DFT results

Formula  Space group  Case  Functional  Remark  Result
SnGa2Ca  No. 62  -  AM05  -  density of states within about 0.4 eV of the Fermi level 0.271 states/eV per atom
RuMgAs  No. 62  neutral As monovacancy (VAs), 24-atom supercell, elemental reference states  r²SCAN-L  doubtful: it includes the strain energy of another functional's geometry  defect formation energy 2.41 eV